## SiH2(GeH3)-H + H2O2 + F⁻ in water, oxidation at the Si-H bond (cluster model of SiGe), 3 additional explicit water molecules, 1 M preassociated etchant, stepwise oxidation
LC-ωPBE-D3(BJ)/SMD//B3LYP-D4 results
remark: this method missed its lab check
relative Gibbs energy of the pre-reactive complex (25 °C, separated reactants as zero): 23.2 kJ/mol
G(TS1) − ΣG(isolated reactants) at 25 °C (Si–O bond formation and 2 H transfers): 78.7 kJ/mol
Gibbs energy of the addition intermediate at 25 °C measured from the isolated reactants: 81.2 kJ/mol
free energy of the second transition state (H–O bond forming, Si–H and O–O bonds breaking, hydrogen transfer) with respect to the isolated reactants at 25 °C: 152.5 kJ/mol
G(product complex) − G(separated reactants) at 25 °C: -395.3 kJ/mol

## Si3N4 (amorphous, surface F: 4.3 nm⁻², surface NH: 4.3 nm⁻²), etch step (*N)SiF3 + HF(g) + H2O(g) → *NH + H2O(g) + SiF4(g) (HF breaking the last Si-N back bond, with H2O as the proton's relay; once the site has reacted with 2 HF), Si site with initial Si-F bond lengths of 1.57, 1.57 and 1.58 Å and Si-N of 1.68 Å, cleavage of the 1.68 Å bond, 1.16 nm² surface cell
HSE06-D3(BJ)//r²SCAN+rVV10 results
remark: one patch of a glass that a learned potential made; one site of one small amorphous model; the reference surface relaxed to a lower form; the surface is metastable, as it has a lower form
calculated electronic gap of the starting thin slab model, counting surface states: 5.09 eV
highest occupied orbital energy of the initial slab on the absolute vacuum scale: -7.08 eV
vacuum-aligned LUMO level of the starting slab: -1.99 eV

## amorphous InGaZnO_x (In/Ga/Zn molar ratio 1/3/6), O atom (neighbours Ga at 1.80 Å (which has 4 O), Zn at 1.92 Å (4 O), Zn at 1.94 Å (2 O); 3.05 Å from the defect) at an O vacancy holding one H (charge -1; as H on metal; the missing O was bonded to 1 Ga and 3 Zn; nearest metals Zn at 1.5 Å, Ga at 1.7 Å, Zn at 2.0 Å, Zn at 2.3 Å and Ga at 3.5 Å)
LAK ΔSCF on r²SCAN geometries results
remark: not checked against measurements; a learned potential made the glass; metals trap two of the electrons, and in HSE06 such forms are almost never as stable as charge +1; without the cell's charged background, about 0.2 eV higher per unit of positive charge
core-electron binding energy shift ΔCEBE of O 1s from the O mean in the defect-free film: -0.49 eV

## hexagonal wurtzite AlN(0001) slab between the Ti-terminated (111) surfaces of two TiN electrodes shorted together, 8 cation planes thick, rock-salt TiN strained to fit the film, abrupt single-domain model, with 1 N added for each outermost cation at its top interface, polarized away from the top interface
r²SCAN+rVV10 results
remark: not checked against measurements; an electrode reconstructed
zero-field surface-normal polarization of the local structure at mid-thickness (layered hexagonal P6₃/mmc phase taken as P = 0): 131.7 μC cm⁻²
electric displacement field (D) at the film midplane: 128.8 μC cm⁻²
relative change in out-of-plane lattice spacing from bulk to film center at the same in-plane lattice: -0.3 %

## cristobalite-like GeSe2 (No. 122), point defect Au(Ge)
hybrid DFT (HSE06) results
remark: a charge may not be stable; a further charge may be stable
lowest stable charge state q: -3 e

## gas-phase dissociative ionization e⁻ + SeCl(NHtBu) → SeCl + NHtBu⁺ (rearranged) + 2 e⁻
CCSD(T)//ωB97X-D3(BJ) results
remark: not checked against measurements
thermochemical reaction threshold ΔE(0 K): 7.62 eV

## wurtzite GaN, In(Ga)-H(i) pair, charge -1, atom: In with 1 H at 1.93 Å and 4 N at 2.14 to 2.15 Å, part of the defect
r²SCAN ΔSCF results
remark: such values missed their lab check, which had only other elements
In 3d core-level shift with respect to In_Ga in the 0 charge state: -0.79 eV
In 3d initial-state CLS vs. In_Ga (q = 0): -0.75 eV
final-state contribution to the In 3d core-level shift relative to In on the Ga site in charge state 0: -0.04 eV

## tetragonal (P42/nmc) HfO2 with Sc on 12.5% of the cation sites and Mo on 6.25% of the cation sites, stress-free, one quasi-random Hf26Sc4Mo2O64 cell
r²SCAN+rVV10 results
remark: not checked against measurements; the tetragonal cell is distorted, and is tetragonal only on average
bulk modulus (Voigt–Reuss–Hill average): 216 GPa
G_VRH: 73 GPa

## Hf(NEtMe)4 adsorbed on bare hexagonal La2O3(0001), coverage 0.83 per nm², intact
r²SCAN+rVV10 results
surface deformation energy: 0.44 eV
molecular deformation energy on adsorption: 1.44 eV
interaction energy between the distorted adsorbate and distorted surface: -4.51 eV
ΔEc,nl on adsorption (nonlocal dispersion term): -1.23 eV

## orthorhombic hafnium oxide HfO2 (No. 29), Si(Hf)-Ta(Hf) pair, charge -2, spin 1/2, about C1 symmetry, nucleus: Si with 3 O at 1.75 to 1.83 Å, part of the defect, 3.6 Å from the atom with the most spin
r²SCAN on HSE06 geometries results
remark: the electron may be partly the host's own; the isotropic part lacks core polarization
isotropic part of the ²⁹Si hyperfine tensor: 1.28 MHz
²⁹Si dipolar hyperfine coupling T (A∥ = a_iso + 2T): -0.56 MHz

## H2O(ad) on a Mo(110) slab preloaded with 2.3 C5H4Et groups per nm², 1.75 nm² surface supercell
RPBE//rev-vdW-DF2 results
remark: the same calculation in rev-vdW-DF2 missed its lab check on clean surfaces; the clean surface's cell may differ in width
change in adsorbate binding energy from the clean surface (positive = weakened, negative = strengthened): 0.68 eV

## amorphous GeO2 network, one Ar atom, at one cell's bottleneck, in a ring of 11 Ge and 11 O atoms, centred 1.79 Å from the nearest atom of the undisturbed glass, closest contact Ar to O 2.65 Å
r²SCAN on r²SCAN+rVV10 geometries results
remark: not checked against measurements; a learned potential made the glass
overall permeation barrier along the optimal minimum-energy path (MEP) through the glass, referenced to the isolated gas species: 1.82 eV
diffusion energy barrier ΔE_diff (top of the easiest pathway through the glass, with the lowest-energy site as zero): 1.81 eV

## clean (110) face of InSb, neutral Mg atom on In's site, surface cell area 1.80 nm²
RPBE//r²SCAN+rVV10 results
remark: r2SCAN+rVV10 missed its lab check
E_seg(6→surface), negative = favourable: 0.31 eV
segregation energy from the 6th to the 2nd atomic layer, negative if favorable: 0.02 eV
E(layer 3) − E(layer 6): 0.03 eV
segregation energy from the sixth to the fourth atomic layer, negative if favourable: 0.01 eV

## uncovered (111) face of In2O3 in its bixbyite form, O atom (bonded to C, and to In of the surface) of intact adsorbed acetic acid, adsorbate coverage of 0.56 per nm²
r²SCAN+rVV10 results
remark: at best metastable, as a reacted form is lower
oxygen–carbon bond length: 1.36 Å
O–In bond length to the surface: 2.09 Å
z − z(top heavy atom of the adsorbate-free surface): 0.9 Å

## H(ads) on CoSi2(111) (Si termination, PF3 precoverage 1.8 nm⁻²), 1.12 nm² surface supercell
rev-vdW-DF2 results
remark: this method missed its lab check on clean surfaces
formation energy relative to H2(g): -0.27 eV
change in adsorbate binding energy from the clean surface (positive = weakened, negative = strengthened): 0.08 eV

## CdI2-type HfS2, point defect Fe(i)
r²SCAN+rVV10 with HSE06 band edges results
remark: a lower state may be missing; a further charge may be stable; a charge may not be stable
highest stable charge state: 3 e